Calculated properties

IrRu3Si4 (space group Pm) was studied in DFT-PBE, where its electronic DOS in a window of about ±0.2 eV centered on the Fermi energy equals 0.505 states/eV per atom.
CdZnSSe (space group P3m1) was studied in DFT-r2SCAN, where its K_0 equals 63 GPa.
Within GW (G0W0@PBE), ordered In₀.₂₅Al₀.₇₅As (space group P-43m, #215) (ε_[001] = +2.25%, uniaxial) is found to have a calculated band gap of 1.75 eV.
Hg4 S2 Se1 Te1 (space group P-4m2, #115) (+1.2% biaxial strain parallel to (110)) was studied in DFT-PBEsol, where its strain component in the direction normal to (110) equals -1.821 %.
Within DFT-PBEsol, Ag2HgI4 (space group I-4) (+1.2% biaxial strain in the (001) plane) is found to have a strain component in the direction normal to (001) of -1.552 %.
ordered Ge₂.₅Si₀.₅N₄ (space group I-4, #82) (shear strain of +2.25% between the [100] and [001] directions) was studied in DFT-PBE (remark: without LO-TO splitting), where its maximum zone-center phonon frequency (no LO-TO splitting) equals 847 cm-1.
Within SCAN, PbLaFe2O6 (space group R32) (remark: doubtful: it includes the strain energy of another functional's geometry) is found to have a formation enthalpy of -2.13 eV atom⁻¹.
Within PET-OMat-S (machine-learned potential), In4As3Sb (space group Pc) is found to have an isotropic shear modulus μ (Hill approximation) of 23.09 GPa, an E_Hill of 59.01 GPa, a highest Γ-point phonon frequency of the simulation cell of 205.6 cm-1 and a total-energy difference E − E(ordered I-42m) of 1.173 meV/atom.
Within DFT-PBEsol, Hf1 O6 Ru1 Sr2 (space group P4/mcc, #124) is found to have a magnetic moment per atom of 0.00 μ_B/atom.
Within DFT-PBE, Hf2 K1 O6 Y1 (space group P4/mmm, #123) (remark: doubtful) is found to have a CBM effective mass of 0.53 m_e.
Al1 Ga5 N6 (space group Cm, #8) (-3% biaxial strain parallel to (001)) was studied in DFT-PBE, where its harmonic average of the effective mass of holes over crystal directions equals 0.472 m_e, its strain energy E_s equals 23.86 meV/atom and its mean biaxial stress (tension positive) equals -11.30 GPa.
Co3 Fe2 Pt3 (space group R3m, #160) was studied in DFT-r2SCAN, where its magnetic moment per atom equals 1.58 μ_B/atom.
C1 F1 Na1 O3 Zn1 (space group P-6m2, #187) (at 6 gigapascals) was studied in DFT-r2SCAN (remark: doubtful), where its harmonic average of the effective mass of holes over crystal directions equals 2.484 m_e.
Al2 Ru1 (space group I4/mmm, #139) was studied in SevenNet-0 (machine-learned potential), where its formation enthalpy equals -0.74 eV atom⁻¹.
Within PET-OMat-S (machine-learned potential), Hg1 Pb1 S1 Se1 (space group Pmm2, #25) is found to have a formation enthalpy of -0.24 eV atom⁻¹.
Within DFT-PBE, hcp Zn (space group P63/mmc) is found to have a min. optical phonon freq. at Γ (imag. as negative) of 64.83 cm-1.
CdSr3F8 (space group C2/m) was studied in HSE06@PBE, where its calculated E_g^dir equals 7.160 eV.
Measurements on Ge1 Mn3 (D0_22, I4/mmm) find a saturation moment per atom of 0.23 μB (298 K, composition Mn3.4Ge). Ge1 Mn3 (space group P6₃/mmc, #194) was studied in AM05, where its magnetic moment per atom equals 1.03 μ_B/atom.
Within GFN1-xTB (tight binding), a two-dimensional crystal of ordered MoS₀.₅Se₁.₅ (biaxial strain ε_∥ = +0.8%) is found to have a CBM effective mass of 0.57 m_e.
Within DFT-PBEsol, Li5PS4Cl2 (space group Amm2) (+1% biaxial strain in the (001) plane) is found to have a strain energy E_s of 0.672 meV/atom and a mean biaxial stress (tension positive) of 0.648 GPa.
Within SevenNet-0 (machine-learned potential), As3 B1 Ga1 In1 (space group P3m1, #156) is found to have a min. optical phonon freq. at Γ (imag. as negative) of 41.63 cm-1.
Ba2 O9 Sr1 Ti3 (space group Amm2, #38) (-1.5% biaxial strain parallel to (001)) was studied in DFT-PBEsol, where its strain energy E_s equals 6.906 meV/atom and its mean biaxial stress (tension positive) equals -5.816 GPa.
Within DFT (LDA), SnSi3C2Ge2 (space group Pmm2) (+0.8% biaxial strain in the (001) plane) is found to have an electronic DOS in a window of about ±0.2 eV centered on the Fermi energy of 0.255 states/eV per atom.
W2Mo2SeTe7 (space group P3m1) (-3% biaxial strain in the (0001) plane) was studied in optB88-vdW, where its CBM effective mass equals 0.61 m_e.